Computed values

Calculations on Ti3VN4 in Pm-3m, #221 with SCAN yield a total magnetic moment per atom of 0.2 μ_B/atom. With r²SCAN, we obtain for neutral V_Ca in Ca2BiO4 in Fd-3m, #227 (periodic cell with 56 atoms) an average outward displacement of the defect's nearest neighbors of 0.303 Å and a maximum change in position of a host atom of 0.332 Å. With PBEsol+DMFT, we obtain for NiB4 in R-3m, #166 a largest lasting magnetic moment of any d shell in the paramagnetic regime of 0.035 Bohr magnetons and a highest instantaneous on-site magnetic moment of the d electrons of 1.051 Bohr magnetons. Calculations on In_Ga (site 3 of 3) in Ba2MgGa4Al3 in C222, #21 (site fraction 1/12) with GGA-PBEsol yield an electronic DOS in a window of about ±0.4 eV centered on the Fermi energy of 0.310 states/eV per atom. With GGA-PBEsol, we obtain for Co_Ni (next to 4 Fe and 8 Ni) in Fe4Pt4Ni5 in P-1, #2 (site fraction 1/10) an electronic DOS in a window of about ±0.4 eV centered on the Fermi energy of 0.906 states/eV per atom, a spin polarisation near the Fermi level of -44.31 %, a net μ_spin per cell of 33.47 Bohr magnetons and a highest spin moment of any atom of 2.926 Bohr magnetons. With TM, we obtain for In2Ga2Al3P7 in R3m a calculated maximum gap around the Fermi energy of 1.112 eV and a calculated E_LUMO − E_HOMO of 1.112 eV. Calculations on a (11-20)-oriented AuIn4Sb surface in R-3m, #166 (film 9.2 angstroms in thickness) with GGA-PBEsol (remark: doubtful) yield an electronic DOS in a window of about ±0.2 eV centered on the Fermi energy of 0.393 states/eV per atom. With GGA-PBEsol, we obtain for neutral V_Hf in Hf2GeAs3 in P-4m2, #115 (periodic cell with 24 atoms) (remark: doubtful: the average over energy may be far from the value at the Fermi level itself, and can even change the other way) an electronic DOS in a window of about ±0.4 eV centered on the Fermi energy of 0.371 states/eV per atom.